Computed values

Compound, System, Theory, Remark, Quadrupole coupling C_Q of ¹⁷O [MHz]
amorphous InGaZnO4 of low density (4.75 g/cm³), "O atom (bonded to 4 Zn; 2.94 Å from the defect) at an O vacancy (charge +2; the missing O was bonded to 1 In, 1 Ga and 1 Zn; nearest metals Zn at 2.0 Å, In at 2.3 Å, Ga at 2.9 Å, Zn at 3.2 Å and Ga at 3.3 Å)", HSE06 on r2SCAN geometries, such values missed their lab check; a learned potential made the glass, 2.73